Computed values

Task: estimate the r2SCAN+rVV10 result for Ge-III (under biaxial strain of -0.5% in the (001) plane).
Answer: calculated energy gap 0.79 eV

Q: What does HSE give for Li1 Na1 Ra1 Se4 Sn1 (space group I4̄) (ε_biax = -2.4% in the (001) plane, all other strains zero)?
A: The strong-absorption onset (α = 10 μm⁻¹) is 3.624 eV, the 589 nm reflectivity is 16.65 %, the real refractive index (589 nm) is 2.378, the extinction coefficient at 589 nm is 0.000, the real refractive index (193 nm) is 2.339 and the extinction coefficient at 193 nm is 1.584.

Task: estimate the r²SCAN result for Cu2 Rh1 Ta1 (space group Pmmn).
Answer: V/N 13.7 Å³/atom

Q: What does GGA-PBEsol give for Ni2CoCuIn2 (space group P3m1) (-1.5% biaxial strain in the (0001) plane)?
A: The (0001) out-of-plane strain is 1.082 %.

Q: What does r²SCAN give for C1 Sn1 Zr2 (space group P6₃/mmc) (lattice fixed to that of Zr₂GeC)?
A: The average nearest-neighbor distance ⟨dNN⟩ is 2.441 Å and the average distance from the Sn site to its 6 nearest neighbors is 2.941 Å.

Task: estimate the r²SCAN result for Fe1 Ru3 Si5 W1 (space group P4mm).
Answer: density of electronic states g(E) within roughly 0.2 eV on either side of the Fermi level 0.399 states/eV per atom

Task: estimate the SevenNet-0 (machine-learned potential) result for Al4 Cu1 Rh3 (space group P4/mmm).
Answer: V/N 13.5 Å³/atom

Task: estimate the r²SCAN result for Bi2SbS4 (space group Imma).
Answer: density of electronic states g(E) within roughly 0.4 eV on either side of the Fermi level 0.320 states/eV per atom

Q: What does PBEsol+DMFT give for Cu3 La4 Rh1 (space group Pmm2)?
A: The maximum PM-phase persistent d-shell moment is 0.027 Bohr magnetons, the largest equal-time local magnetic moment of any d shell is 1.181 Bohr magnetons and the quasiparticle mass enhancement 1/Z is 1.007.

Task: estimate the SevenNet-0 (machine-learned potential) result for F1 H5 Sn1 Tl2 (space group I4mm) (remark: doubtful: it relaxed to a cell whose proportions differ from the given one's by over 8%).
Answer: V/N 17.6 Å³/atom

Q: What does SevenNet-l3i5 (machine-learned potential) give for F6 Pd1 Sr1 (space group R3̄)?
A: The bulk modulus is 22 GPa.

Q: What does LAK give for C8 Si6 Ta1 V1 (space group Pm) (+1.5% uniaxial deformation along [100])?
A: The total magnetic moment per atom is 0.09 Bohr magnetons per atom.